According to r²SCAN with spin-orbit coupling, Cu3PSe2S2 [Pmn21] has a r2SCAN spin splitting at the valence band maximum of 8 meV, a r2SCAN k-linear spin-splitting coefficient at the VBM of 0.11 eV Å, a r2SCAN Rashba fraction of the VBM spin texture of 61 %, a fraction of the valence-band-edge spin texture along a single axis (r2SCAN) of 99 % and an overall proportion of VBM spin polarization along one axis from r2SCAN of 99 %. According to r²SCAN with spin-orbit coupling, barium bismuth oxide (Ba4Bi2O) [I4mm] has a r2SCAN spin splitting at the valence band maximum of 0.000 meV, a r2SCAN k-linear spin-splitting coefficient at the VBM of 0.02 eV Å, a r2SCAN Rashba fraction of the VBM spin texture of 0.00 %, a CB-edge spin splitting Δc from r2SCAN of 0.000 meV and a r²SCAN linear spin-splitting constant α_CBM of 0.02 eV Å. At the r²SCAN with spin-orbit coupling level, Hg7Cd8OsTe8S8 [P1] shows a r2SCAN spin splitting at the valence band maximum of 105 meV, a CB-edge spin splitting Δc from r2SCAN of 46 meV, a r²SCAN linear spin-splitting constant α_CBM of 0.91 eV Å, a r2SCAN Rashba fraction of the CBM spin texture of 97 % and a proportion of conduction band edge spin polarization along one axis, r2SCAN meta-GGA of 63 %. At the r²SCAN with spin-orbit coupling level, Mg3HgCd8Te12 [P1] shows a r2SCAN spin splitting at the valence band maximum of 0.000 meV, a r2SCAN k-linear spin-splitting coefficient at the VBM of 0.03 eV Å, a r2SCAN Rashba fraction of the VBM spin texture of 0.00 %, a CB-edge spin splitting Δc from r2SCAN of 0.000 meV and a r²SCAN linear spin-splitting constant α_CBM of 0.06 eV Å. At the r²SCAN with spin-orbit coupling level, vacancy-ordered double perovskite Cs2HfI6 shows a r2SCAN spin splitting at the valence band maximum of 0.000 meV, a r2SCAN k-linear spin-splitting coefficient at the VBM of 0.00 eV Å, a r2SCAN Rashba fraction of the VBM spin texture of 0.00 %, a CB-edge spin splitting Δc from r2SCAN of 0.000 meV and a r²SCAN linear spin-splitting constant α_CBM of 0.00 eV Å. At the r²SCAN with spin-orbit coupling level, thallium lutetium telluride (TlLuTe2) [R-3m] shows a r2SCAN spin splitting at the valence band maximum of 0.000 meV, a r2SCAN k-linear spin-splitting coefficient at the VBM of 0.00 eV Å, a r2SCAN Rashba fraction of the VBM spin texture of 0.00 %, a CB-edge spin splitting Δc from r2SCAN of 0.000 meV and a r²SCAN linear spin-splitting constant α_CBM of 0.00 eV Å. At the r²SCAN with spin-orbit coupling level, lead titanium oxide (Pb3TiO5) [P2_1] shows a r2SCAN spin splitting at the valence band maximum of 8 meV, a r2SCAN k-linear spin-splitting coefficient at the VBM of 0.17 eV Å, a r2SCAN Rashba fraction of the VBM spin texture of 18 %, a fraction of the valence-band-edge spin texture along a single axis (r2SCAN) of 100 % and an overall proportion of VBM spin polarization along one axis from r2SCAN of 100 %. According to r²SCAN with spin-orbit coupling, Bi2GeO5 [Cmc21] has a r2SCAN spin splitting at the valence band maximum of 0.000 meV, a r2SCAN k-linear spin-splitting coefficient at the VBM of 0.08 eV Å, a r2SCAN Rashba fraction of the VBM spin texture of 61 %, a fraction of the valence-band-edge spin texture along a single axis (r2SCAN) of 99 % and an overall proportion of VBM spin polarization along one axis from r2SCAN of 99 %.